Simulation summary

Compound & Symmetry & Functional & Result \\
\hline
Pu3As2O2 & C2/m & r²SCAN & As spin moment magnitude (with SOC) 0.19 Bohr magnetons; total spin magnetization with SOC 13.56 μB per formula unit \\
Rb2NaPbF6 & I4/m & r²SCAN & Pb spin moment magnitude (with SOC) 0.17 Bohr magnetons \\
LiCuNpO4 & Imma & r²SCAN & Np spin moment magnitude (with SOC) 0.89 Bohr magnetons; total spin magnetization with SOC 0.95 μB per formula unit \\
Sr3MnSn2O9 & P-3m1 & r2SCAN+U & Mn spin moment magnitude (with SOC) 2.60 Bohr magnetons \\